Computed values

According to transition-state theory on rev-vdW-DF2//r2SCAN+rVV10, the etch step (*O)3SiCl + HCl(g) → (*O)2SiCl2 + *OH (HCl breaking the Si-O back bond) on α-cristobalite SiO2(101) at a single-silanol coverage of 4.9 groups/nm² (A_cell = 1.63 nm²) (remark: r2SCAN+rVV10 missed its lab check on barriers) has a log10 of the rate of crossing the barrier in s⁻¹ (from the gas at 1 Torr, per free site, 25 °C) of -21.6, a log10 of the rate of crossing the barrier in s⁻¹ (from the gas at 1 Torr, per free site, 250 °C) of -11.5, a log10 of the rate of crossing the barrier in s⁻¹ (from the gas at 1 Torr, per free site, 600 °C) of -6.0, a log10 of the rate constant of crossing the barrier in s⁻¹ (from the adsorbed state, 25 °C) of -16.6, a log10 of the rate constant of crossing the barrier in s⁻¹ (from the adsorbed state, 250 °C) of -4.4 and a log10 of the rate constant of crossing the barrier in s⁻¹ (from the adsorbed state, 600 °C) of 2.1.

According to transition-state theory on RPBE//r2SCAN+rVV10, the etch step (*Si)2(*SiF)SiF + HF(g) → (*Si)(*SiF)SiF2 + *SiH (HF breaking the Si-Si back bond; doped with P; P in place of a subsurface Si, two bonds from the site) on Si(100)-(2×1), with one F on each dimer atom (1.18 nm² cell) (remark: r2SCAN+rVV10 missed its lab check on barriers; a state is metallic, and so sensitive to the k-mesh; for very heavy doping, and the dopant's effect is uncertain by about 0.1 eV) has a log10 of the rate of crossing the barrier in s⁻¹ (from the gas at 1 Torr, per free site, 25 °C) of -22.6, a log10 of the rate of crossing the barrier in s⁻¹ (from the gas at 1 Torr, per free site, 250 °C) of -11.6 and a log10 of the rate of crossing the barrier in s⁻¹ (from the gas at 1 Torr, per free site, 600 °C) of -5.6.